{"formula": "a 4-atom Mo cluster on bare TiN(111), ending in Ti", "case": "unreacted with the surface", "xc": "RPBE", "remark": "the same calculation in r2SCAN+rVV10 missed its lab check; the program warned about an electronic state; the slab's magnetism may be an artefact", "energy of the heaped or upright form less the flat-lying form [eV]": 1.16}
{"formula": "a 3-atom Sn cluster on α-cristobalite SiO2(101) with 4.9 single silanols per nm²", "case": "unreacted with the surface", "xc": "DFT (PBEsol)", "remark": "the same calculation in r2SCAN+rVV10 missed its lab check; may include a change of the surface itself; the flat form isn't level", "energy of the heaped or upright form less the flat-lying form [eV]": -0.01}